Formula, System, Theory, Remark, "Lowest eigenvalue of the elastic dipole tensor in charge state -1, with the Fermi level at the VBM (positive for lattice expansion) [eV]", "Elastic dipole tensor, middle principal component, q = -1, E_F at VBM, positive if the defect expands the lattice [eV]", Maximum eigenvalue of the elastic dipole tensor P_ij for q = -1 and E_F = E_VBM (positive = expansive) [eV]
alpha-Al₂O₃, "Hf–Y complex (Hf_Al–Y_Al), lowest formation energy configuration for each q", DFT-HSE06, not checked against measurements, 36.1, 45.9, 57.5